Computed values

## AlN (aluminum nitride), Pd atom occupying an Al lattice site, charge -1, spin 1, about Cs symmetry, nucleus: Al with 4 N at 1.81 to 1.90 Å, 3.16 Å from the atom with the most spin, mean of 2 alike
r2SCAN on HSE06 geometries results
²⁷Al quadrupolar coupling constant: -5.75 MHz
∫(ρ↑ − ρ↓) dV over the atom's Voronoi cell: -0.001 electrons